Compound; System; Method; Remark; Result
aqueous cleavage of the Si-O bond of Si(OSiH3)2(O⁻)-OSiH3 (a cluster model of SiO2 in an alkali) by HF with H3O⁺; 3 further explicit waters, etchant at 1 mol/L, its parts already together, associative path; PBE0-D3(BJ)/SMD//B3LYP-D4; this method missed its lab check; "Gibbs free energy of activation ΔG‡ at 25 °C for the greatest climb from the reactants or any previously reached minimum 48.1 kJ/mol; log10 of the Eyring rate constant per bond (s⁻¹) at 25 °C and 1 M preassociated etchant 4.4"
amorphous In-Zn-O with In:Zn = 2:1; "O atom (bonded to 4 In; 3.27 Å from the defect) at an O vacancy (charge 0; the missing O was bonded to 4 In; nearest metals In at 2.0 Å, In at 2.0 Å, In at 2.5 Å, In at 2.6 Å and In at 3.3 Å)"; DFT (r2SCAN); "such values missed their lab check; a learned potential made the glass; it may ionize in a larger cell; includes a lasting rearrangement of the glass"; "¹⁷O quadrupolar coupling constant C_Q 2.24 MHz; EFG asymmetry parameter η 0.54"
C on O's site with added H near the interface of amorphous HfO2 on amorphous In2O3; 6.4 Å into the amorphous In2O3 from interface 1; DFT (r2SCAN); "one site in one model; includes a wider rearrangement of the stack; an unsure charge correction; its depth differs with its charge; not checked against measurements"; "energy to release H to an interstitial site 4.9 Å into amorphous In2O3, Fermi level at the VBM of amorphous In2O3 -0.28 eV; binding energy (positive if bound) relative to interstitial H 4.9 Å into the amorphous In2O3, Fermi level at mid-gap of amorphous In2O3 -0.28 eV; hydrogen binding energy with respect to interstitial H 4.9 Å into amorphous In2O3 (positive = bound), Fermi level at the conduction-band minimum of amorphous In2O3 -0.28 eV"
Ni(111) + adatom; reaction Ni(CO)* → Ni(CO)(g) at the added Ni atom (originally bonded to 3 Ni), 1.30 nm² cell; RPBE//r²SCAN+rVV10; not checked against measurements; energy to desorb the etch product 1.94 eV